Computed values

When a neutral S antisite on the Pb site in galena (lead sulphide) (Fm-3m) (32-atom host supercell) is calculated with LDA, the net μ_spin per cell is 1.974 Bohr magnetons and the highest spin moment of any atom is 0.741 Bohr magnetons.

We ran PBE on the (111) surface of Nb (Im-3m) (3.8 Å film) (remark: doubtful: it includes the strain energy of another functional's geometry) and found that its γ_surf is 2.47 J/m2. As measured, Nb (Im-3m) has a mean surface energy of 2.1 J/m² (high temperature, printed temperature unit doubtful).